Calculated properties

tetragonal Al3In5Ba2 (#115) (+1.5% (001) biaxial strain) was studied in GGA-PBEsol (remark: doubtful), where its density of electronic states g(E) within roughly 0.2 eV on either side of the Fermi level equals 0.343 states/eV per atom.

cubic AlNi2Ti (#225) (-0.8% (001) biaxial strain) was studied in DFT-LDA, where its density of electronic states g(E) within roughly 0.2 eV on either side of the Fermi level equals 0.841 states/eV per atom, its mean Fermi velocity ⟨vF⟩ equals 2.972 10⁵ m/s, its ΔE vs. the undeformed cell equals 0.996 meV per atom and its average in-plane stress (tensile positive) equals -1.544 GPa.

orthorhombic Au7PtSc (#44) was studied in HSE06 hybrid DFT, where its density of electronic states g(E) within roughly 0.2 eV on either side of the Fermi level equals 0.313 states/eV per atom.

Hf4Cr2IrRh (P4/mmm) was studied in PBEsol+SOC, where its density of electronic states g(E) within roughly 0.2 eV on either side of the Fermi level equals 0.761 states/eV per atom, its maximum local spin moment equals 1.027 Bohr magnetons and its largest magnitude of the atomic orbital moment μL equals 0.042 Bohr magnetons.

Within GGA-PBEsol, tetragonal Pd5YS (#123) is found to have a density of electronic states g(E) within roughly 0.2 eV on either side of the Fermi level of 0.459 states/eV per atom.

Within SOGGA11, quaternary Heusler SnCoRhMn is found to have a density of electronic states g(E) within roughly 0.2 eV on either side of the Fermi level of 0.321 states/eV per atom, a mean Fermi velocity ⟨vF⟩ of 5.655 10⁵ m/s, a spin polarisation of the electronic states near the Fermi level of 77.46 % and a maximum local spin moment of 3.497 Bohr magnetons.

Within GGA-PBEsol, rhombohedral Al4Ag (#166) (-2.4% strain applied along the [1-100] axis) is found to have a density of electronic states g(E) within roughly 0.2 eV on either side of the Fermi level of 0.323 states/eV per atom, a ΔE vs. the undeformed cell of 2.115 meV per atom and a uniaxial stress (tension positive) of -2.162 GPa.

tetragonal In2PdLaSi (#107) was studied in SCAN, where its density of electronic states g(E) within roughly 0.2 eV on either side of the Fermi level equals 0.281 states/eV per atom.